With HSE06@PBE, we obtain for MgCd<sub>2</sub>S<sub>3</sub> (P3m1) a calculated band gap of 2.54 eV.
With PBE, we obtain for CoAgOS (R3m) a calculated band gap of 0.21 eV.